With hybrid DFT (HSE06), we obtain for O substituting for C close to the interface of SiO$_{2}$ with the polar 4H-SiC surfaces (3.6 Å into the 4H-SiC from interface 2, the C face, (000-1), of 4H-SiC against SiO2, at a site bonded to 4 Si, Fermi level at the VBM of 4H-SiC, against O2 molecules and graphite) (remark: one site in one model; not checked against measurements) an E^f (q = +2) of -4.02 eV, an E^f (q = +1) of -2.42 eV, an E^f (q = 0) of -1.07 eV and an E^f (q = -1) of 2.34 eV.

Calculations on the reaction Si(NH$_{2}$)$_{3}$(NHSiF$_{3}$) + H$_{2}$O → Si(NH$_{2}$)$_{4}$ + SiF$_{3}$(OH) in aqueous solution (1 M undissociated species in pure water, implicit solvent only) with DLPNO-CCSD(T)/CBS//B3LYP-D4 plus ωB97M-V/SMD solvation (remark: checked against only a few measurements) yield a G(products) − G(reactants) at 25 °C of -21.5 kJ/mol.

With DFT (r2SCAN), we obtain for Si-site In near the a-SiO$_{2}$/a-InGaZnO$_{4}$ interface (5.5 Å into the amorphous SiO2 from interface 1, at a site bonded to 4 O, Fermi level at the VBM of amorphous InGaZnO4, against tetragonal In and Si) (remark: one site in one model; not checked against measurements) an E^f (q = 0) of 7.79 eV and an E^f (q = -1) of 8.01 eV.

With PBEsol (partly with r²SCAN force constants) + T-matrix and Boltzmann transport, we obtain for Rh$_{\mathrm{C}}$ in 4H-SiC (4H, C(k) site, q = -1, off-center Rh, no phonon-carrier scattering, n$_{def}$ = 1×10²⁰ cm⁻³, orientational average) (remark: the same calculation in r2SCAN missed its lab check on dopants that give free carriers; the defect's scattering is probably a little low; from a small supercell, whose images affect the defect strongly) a κ$_{lat}$ at 300 K with the defect modeled as a pure force-constant perturbation of 223 W/m·K.